crystal & space group & system & functional & remark & average outward displacement of the defect's nearest neighbors [Å] & greatest distance moved by any host atom [Å] \\
\hline
Ga3AlN2P2 & Amm2 & neutral Al-on-Ga antisite (site 2 of 2), 32-atom cell & DFT-r2SCAN & - & -0.038 & 0.043 \\
PbSnSSe & Cm & neutral S-on-Sn antisite defect (S_Sn) (site 1 of 2), 36-atom host supercell & DFT-r2SCAN & - & 0.209 & 0.586 \\
titanium gallium antimonide (Ti5GaSb2) & I4/mcm & neutral Ga-on-Ti antisite defect (Ga_Ti) (6-fold site), 32-atom host supercell & DFT-r2SCAN & - & 0.041 & 0.092 \\
La8RuIrPt2 intermetallic & P2/m & neutral vacancy on the Pt sublattice (V_Pt), 24-atom host supercell & DFT-r2SCAN & - & -0.010 & 0.131 \\
B3P2As & P3m1 & neutral As vacancy, 24-atom cell & DFT-PBEsol & - & 0.132 & 0.132 \\
NbSiSe & P4/nmm & neutral Nb vacancy, 48-atom cell & r²SCAN+D3(BJ) & - & -0.021 & 0.106 \\
cadmium mercury selenide (CdHgSe2) & P3m1 & neutral Cd-on-Hg antisite defect (Cd_Hg) (site 2 of 3), 36-atom host supercell & DFT-r2SCAN & - & -0.018 & 0.018 \\
InGaAl4Sb6 & Pm & neutral Ga vacancy, 48-atom cell & DFT-r2SCAN & - & -0.277 & 0.548 \\
LiZr3 & I4/mmm & neutral Li-on-Zr antisite (site 2 of 2), 32-atom cell & DFT-r2SCAN & - & -0.001 & 0.093 \\
LaRhGa5 & P4/mmm & neutral La vacancy, 28-atom cell & DFT-r2SCAN & - & -0.178 & 0.298 \\
TiPd9Al2 intermetallic & P4/mmm & neutral Pd-on-Al antisite defect (Pd_Al), 48-atom host supercell & DFT-r2SCAN & - & 0.037 & 0.053 \\
magnesium zinc oxide (MgZnO2) & Cmmm & neutral Zn-on-Mg antisite defect (Zn_Mg) (site 2 of 2), 24-atom host supercell & DFT-r2SCAN & - & 0.020 & 0.023 \\
manganese platinum antimonide (MnPt3Sb8) & R-3 & neutral vacancy on the Sb sublattice (V_Sb) (next to 3 Pt and 1 Sb), 24-atom host supercell & DFT-PBEsol & not the ground state & -0.044 & 0.356 \\
In7GaAs7Sb & Cm & neutral vacancy on the In sublattice (V_In) (site 4 of 5), 32-atom host supercell & DFT-r2SCAN & - & -0.322 & 0.466 \\
HfSn3S7Se & R3m & neutral vacancy on the S sublattice (V_S) (site 1 of 3), 24-atom host supercell & DFT-r2SCAN & - & 0.143 & 0.507 \\
SnGeSeTe & Pm & neutral vacancy on the Ge sublattice (V_Ge), 32-atom host supercell & DFT-PBEsol & - & 0.416 & 0.416 \\